formula, space group, system, experiment, functional, remark, result
orthorhombic bismuth indium tantalum oxide (Bi2InTaO7), "Imma, No. 74", -, -, DFT (r2SCAN), -, bulk modulus 163 GPa
YHf5N6, C2/m, -, -, DFT (r2SCAN), -, net moment 0.00 μB/atom
popovite (Cu5O2(AsO4)2), -, -, -, DFT (r2SCAN), -, mean screening shift of O 1s 1.34 eV
tetragonal intermetallic SrRhSn3, "I4mm, No. 107", -, -, "the Boltzmann equation for a metal (r2SCAN, scaled by Ziman's formula, with PBEsol's spin-orbit correction)", -, phonon-limited resistivity at 77 K by Ziman's formula 5.65 μΩ cm
orthorhombic calcium cadmium oxide (Ca3CdO4), "Cmmm, No. 65", -, -, r2SCAN+rVV10, -, lattice thermal conductivity along a at 300 K by the Boltzmann equation in r2SCAN 11.00 W/(m K); lattice thermal conductivity along b at 300 K by the Boltzmann equation in r2SCAN 9.78 W/(m K); lattice thermal conductivity along c at 300 K by the Boltzmann equation in r2SCAN 12.58 W/(m K); free path beyond which half of the heat is carried at 300 K by the Boltzmann equation in r2SCAN 46.1 nm; mean lattice thermal conductivity with one isotope of each element at 300 K by the Boltzmann equation in r2SCAN 11.32 W/(m K); share of the heat-carrying phonons' scattering that is by four-phonon collisions at 300 K by the Boltzmann equation in r2SCAN 12.5 %
orthorhombic intermetallic HfNb2Mo, "Immm, No. 71", -, -, "Meep, on r2SCAN", -, contrast of the mask's dense lines 91.0 %; mask's difference in best focus between two pitches 12.4 nm
triclinic potassium tetrasilicate, "P-1, No. 2", -, "K2Si4O9 (amorphous): shear modulus = 19.35 GPa, Young's modulus = 48 GPa", DFT (r2SCAN), -, shear modulus 19 GPa; Young's modulus 44 GPa
tetragonal Sr2Ca2As2O, "I4/mmm, No. 139", -, -, hybrid DFT (HSE06), -, calculated least direct gap 1.77 eV
tetragonal BiOS, "I4/mmm, No. 139", (107)-oriented surface, -, r2SCAN+rVV10, may be polar, surface energy 0.69 J/m2
ZnGaPS, Pmm2, -, -, "Meep, on r2SCAN with the gap of HSE06", -, wire-grid extinction ratio at 365 nm 4.8 dB; wire-grid transmittance at 365 nm 89 %
orthorhombic radium niobium oxide (RaNb2O6), "C222_1, No. 20", -, -, DFT (r2SCAN), -, volume 14.2 Å³/atom
tetragonal SmSbS, "P4/nmm, No. 129", -, -, DFT (r2SCAN), 4f moments left out, net moment 0.00 μB/atom